amorphous Al2O3 on amorphous InGa3Zn2O8, Zn atom (bonded to 4 O at 1.91 to 2.12 Å; 4.7 Å into the amorphous InGa3Zn2O8 from the interface) in a stack by PBEsol ΔSCF on HSE06 geometries (remark: atoms' shifts narrowly missed their lab check; one small model of the interface) -> Zn 2p CLS vs. mean BE inside a-InGa3Zn2O8 -0.33 eV, Zn 2p BE shift due to initial-state effects, relative to the average BE inside the a-InGa3Zn2O8 layer -0.37 eV, screening contribution to the Zn 2p binding energy shift relative to the average in the amorphous InGa3Zn2O8 interior 0.04 eV
electron-induced dipolar dissociation of gaseous GeBr2I into Br⁻ and GeBrI⁺ by CCSD(T)//ωB97X-D3(BJ) (remark: not checked against measurements) -> Eth (thermochemical, 0 K) 7.52 eV
CH2NCH–MoSi2(110) adsorption system (tetragonal substrate, molybdenum/silicon surface termination) by RPBE//rev-vdW-DF2 (remark: the same calculation in rev-vdW-DF2 missed its lab check) -> formation energy referenced to gas-phase CH4, NH3 and H2 3.30 eV
baddeleyite-type HfO2, point defect Ca_Hf, charge -2, atom: O with 2 Hf at 1.96 to 2.04 Å and 1 Ca at 2.21 Å, 2.2 Å from the defect by PBEsol ΔSCF on r2SCAN geometries (remark: such values missed their lab check) -> O 1s XPS chemical shift vs. the equivalent site in the defect-free crystal -1.00 eV, O 1s BE shift referenced to the mean over O sites in the pristine host -1.24 eV
TS2 structure on the Si–Ge cleavage pathway of Si(GeH3)2F-GeH3 (a molecular model of SiGe) reacting with HF in water, 3 further explicit waters, etchant at 1 mol/L, associative path; at this point: Si-Ge breaks and H transfer by ωB97M-V/SMD//B3LYP-D4 -> Wiberg bond index of the Si–Ge bond to the leaving group 0.28, q_IAO(central Si) 1.12 e, IAO atomic charge on the departing Ge atom -0.32 e
cleavage of the CF2CO–F bond in gas-phase CF3CO, parent molecule: trifluoroacetyl radical by ωB97M-V//ωB97X-D3(BJ) (remark: not checked against measurements) -> bond strength (BDE, 0 K) 3.83 eV
loss of H⁺ from gas-phase CHFCl2⁺ leaving neutral CFCl2 by ωB97M-V//ωB97X-D3(BJ) (remark: not checked against measurements) -> ΔE_diss(0 K) 6.32 eV
amorphous InZnO_x (In/Zn = 1/1), In atom (neighbours O at 2.05, 2.07, 2.11 and 2.20 Å; H at 2.07 Å; nearest metal Zn at 3.05 Å; 2.07 Å from the defect) at interstitial H (charge 0; as H on metal; nearest metals Zn at 1.7 Å, In at 2.1 Å, In at 2.4 Å, In at 3.0 Å and In at 3.3 Å) by LAK on r2SCAN geometries (remark: a learned potential made the glass; the structure isn't a minimum in HSE06; the isotropic part lacks core polarization; this form is never the stable one in HSE06) -> ¹¹⁵In isotropic hyperfine coupling constant -111 MHz, principal ¹¹⁵In hyperfine coupling constant of least magnitude -93.0 MHz, middle eigenvalue of the In-115 hyperfine matrix (ordered by magnitude) -119 MHz, principal ¹¹⁵In hyperfine coupling constant of greatest magnitude -122 MHz
gas-phase reaction Hf(N(CH3)2)3Cp + C6H5OH → Hf(OC6H5)(N(CH3)2)3 + CpH, second reactant: a molecular model of a phenolic hydroxyl; surface modeled: an oxidised carbon mask, or a resist by ωB97X-D3(BJ) -> distance between the newly bonded Hf and O atoms in the first product 2.00 angstrom, Hf–O Mayer bond order in the first product (new bond) 0.91, q_Hf (Hirshfeld, product 1) 0.73 e, new H–C bond length in the second product 1.11 angstrom, MBO of the newly formed H–C bond in product 2 0.92
gas-phase ion-pair formation e⁻ + BCl2(NMe3) → BCl(NMe3)⁺ + Cl⁻ + e⁻ by B2GP-PLYP-D3(BJ)//ωB97X-D3(BJ) (remark: not checked against measurements) -> Eth (thermochemical, 0 K) 6.74 eV
c-In2O3, point defect Na_In, charge -2, on the In site with 6 O at 2.18 Å, atom: In with 6 O at 2.12 to 2.28 Å, 3.3 Å from the defect by HSE06 ΔSCF on r2SCAN geometries (remark: such values missed their lab check, which had only other elements) -> In 3d XPS chemical shift vs. the equivalent site in the defect-free crystal -0.87 eV, In 3d BE shift referenced to the mean over In sites in the pristine host -0.86 eV
gas-phase dissociative electron attachment e⁻ + InHMe2 → InMe2 + H⁻ by B2GP-PLYP-D3(BJ)//ωB97X-D3(BJ) (remark: not checked against measurements) -> Eth (thermochemical, 0 K) 2.40 eV